{"formula": "YF₃", "sg": "P-3c1", "xc": "DFT (r2SCAN)", "isochoric specific heat capacity (298 K) [J g⁻¹ K⁻¹]": 0.582}